RPBE//r2SCAN+rVV10 run on pristine rutile SnO2(110), ligand transfer O* + Hacnac → O-H* + acnac* (acnac = 4-iminopent-2-en-2-olate), which hands acnac to a top Sn atom (originally bonded to 5 O), 1.29 nm² surface cell (remark: not checked against measurements; sensitive to the slab's thickness) finished: energy of adsorption before the reaction step (negative if bound) = -0.64 eV, reaction energy referenced to the separated reactants = -0.81 eV
r2SCAN+rVV10 run on (110) surface of MgF2, ligand transfer F* + SiHCl(CH3)2 → H* + SiFCl(CH3)2, which hands H to a top Mg atom (originally bonded to 5 F), 1.58 nm² surface cell (remark: not checked against measurements) finished: energy of adsorption before the reaction step (negative if bound) = -1.01 eV, final-state energy before desorption, relative to the separated reactants = 0.57 eV
rev-vdW-DF2//r2SCAN+rVV10 run on bare CoSi2(111), ending in a Si-Co-Si trilayer, etch step CF4(g) → CF3 (on 1 Co) + F (on 1 Si) (CF4 breaking its C-F bond), 1.10 nm² cell (remark: not checked against measurements) finished: energy of adsorption before the reaction step (negative if bound) = -0.13 eV, reaction energy referenced to the separated reactants = -1.04 eV, ΔE of the same dissociation (separated reactants → most stable product found, not necessarily bonded as written) = -1.31 eV
RPBE//r2SCAN+rVV10 run on GaN(10-10) with each surface Ga terminated by one F and each surface N by one H, etch step *GaF + *NH + HCl(g) → *GaF-Cl + *NH-H (HCl splitting its H-Cl bond over GaF and NH), 0.99 nm² surface cell (remark: not checked against measurements) finished: energy change on adsorption of the intact reactant (negative if bound) = -0.03 eV, ΔE_rxn from isolated reactants to product = 1.68 eV
rev-vdW-DF2//r2SCAN+rVV10 run on Cl/Ge(001)-(2×1), Cl-covered everywhere but the reaction site, reaction SiH3Cl(g) → SiH2Cl* + H* (dissociative adsorption) at the two atoms of one dimer (bare Ge and bare Ge), 2.56 nm² surface cell (remark: not checked against measurements) finished: energy of adsorption before reaction, with negative values for bound states = -0.52 eV, energy of reaction, from isolated reactants to product = -1.35 eV
rev-vdW-DF2//r2SCAN+rVV10 run on unpassivated Co(0001) surface, reaction NH3 → NH2* + H* (dissociative adsorption), 0.84 nm² surface cell (remark: not checked against measurements) finished: energy of adsorption before reaction, with negative values for bound states = -0.89 eV, energy of reaction, from isolated reactants to product = -0.77 eV, reaction energy ΔE, separated reactants → product, at the most favorable site found = -0.83 eV
ωB97M-V//r2SCAN+rVV10 run on ZnF2(110), ligand transfer F* + NbCl5 → Cl* + NbFCl4, which hands Cl to a top Zn atom (originally bonded to 5 F), 1.65 nm² cell (remark: not checked against measurements) finished: energy of adsorption before the reaction step (negative if bound) = -1.69 eV, final-state energy before desorption, relative to the separated reactants = -1.87 eV, energy change of reaction at infinite separation of reactants and products, using the lowest-energy form of the surface found = -0.57 eV
r2SCAN+rVV10 run on α-Al2O3(0001) after chlorination, bearing 5.1 terminal Cl and 5.1 bridging OH per nm², reaction O-H* + Hf(NEtMe)4 → O-Hf(NEtMe)3* + HNEtMe (first ligand exchange), 1.37 nm² surface cell (remark: not checked against measurements) finished: energy of adsorption before reaction, with negative values for bound states = -0.58 eV, reaction energy at the most stable site found, from separated reactants to separated products = -1.17 eV
ωB97M-V//r2SCAN+rVV10 run on hydroxylated anatase TiO2(001), with 4.7 terminal OH per nm², reaction OH* + tBuOH → OtBu* + H2O (surface group's replacement), 1.28 nm² cell (remark: not checked against measurements) finished: energy of adsorption before reaction, with negative values for bound states = -0.83 eV, energy of reaction between isolated reactants and isolated products = -0.38 eV, product-complex energy relative to the separated reactants (products adsorbed, not yet desorbed) = -0.75 eV, desorption energy E_des (gaseous product) = 0.36 eV
rev-vdW-DF2//r2SCAN+rVV10 run on α-cristobalite SiO2(101) with 4.9 single silanols per nm², reaction Al-O-H* + Sn(NMe2)4 → Al-O-Sn(NMe2)3* + HNMe2 (next cycle's ligand exchange; following O-H* + AlMe3 → O-AlMe2* + CH4 and then O-AlMe2* + H2O → O-AlMe(OH)* + CH4 and then O-AlMe(OH)* + H2O → O-Al(OH)2* + CH4; the grafted Al is bonded to one O and one OH of the surface), 1.63 nm² cell (remark: not checked against measurements; includes a rearrangement of the surface; the starting surface has a lower form) finished: energy change on reactant adsorption (adsorbed minus separated) = -1.51 eV
RPBE//r2SCAN+rVV10 run on hydroxylated bixbyite In2O3(111), with 3.4 bridging OH per nm², reaction OH* + H2O2 → OOH* + H2O (surface group's replacement), 1.78 nm² cell (remark: not checked against measurements) finished: energy of adsorption before reaction, with negative values for bound states = -0.68 eV, energy of reaction between isolated reactants and isolated products = -0.10 eV, product-complex energy relative to the separated reactants (products adsorbed, not yet desorbed) = -0.35 eV, desorption energy E_des (gaseous product) = 0.25 eV
RPBE//r2SCAN+rVV10 run on 2×1-reconstructed Si(100) surface with each dimer atom capped by a single hydrogen atom, reaction Si-H* + GaMe3 → Si-Me* + GaHMe2 (ligand's swap with surface hydrogen), 1.18 nm² supercell (remark: not checked against measurements) finished: energy change on reactant adsorption (adsorbed minus separated) = 0.26 eV, E(separated products) − E(separated reactants) = 0.01 eV, reaction energy from separated reactants to separated products at the most favorable site found = -0.03 eV, reaction energy ΔE from non-interacting reactants to adsorbed products, desorption not included = 0.58 eV, desorption energy of the gaseous byproduct = -0.57 eV
HSE06-D3(BJ)//r2SCAN+rVV10 run on β-Si3N4(0001) surface with 6.0 NH2/nm² and 6.0 NH/nm², reaction N-H* + As(NMe2)3 → N-As(NMe2)2* + HNMe2 (first ligand exchange), 1.50 nm² supercell (remark: not checked against measurements) finished: energy change on reactant adsorption (adsorbed minus separated) = -0.72 eV, E(separated products) − E(separated reactants) = -0.63 eV, reaction energy ΔE from non-interacting reactants to adsorbed products, desorption not included = 0.57 eV
rev-vdW-DF2//r2SCAN+rVV10 run on bare InN(11-20) surface, reaction N2H4(g) → NH2* + NH2* (dissociative adsorption; NH2 goes to the N atom and NH2 to the In atom) at two bonded surface atoms (bare In and bare N), 1.40 nm² surface cell (remark: not checked against measurements) finished: energy of adsorption before reaction, with negative values for bound states = -1.85 eV, energy of reaction, from isolated reactants to product = -1.50 eV
rev-vdW-DF2//r2SCAN+rVV10 run on clean GaAs(111)B-2×2, reaction H2O(g) → OH* + H* (dissociative adsorption) at two atoms of one trimer (bare As and bare As), 1.66 nm² cell (remark: not checked against measurements) finished: energy of adsorption before reaction, with negative values for bound states = -0.21 eV
r2SCAN+rVV10 run on HfF4(-111), ligand transfer F* + Hacac → acac* + HF, which hands acac to a top Hf atom (originally bonded to 6 F), 1.78 nm² cell (remark: not checked against measurements) finished: energy of adsorption before the reaction step (negative if bound) = -1.75 eV, E_rxn, isolated reactants to isolated products = -0.87 eV, final-state energy before desorption, relative to the separated reactants = -1.42 eV, desorption energy of the product molecule = 0.55 eV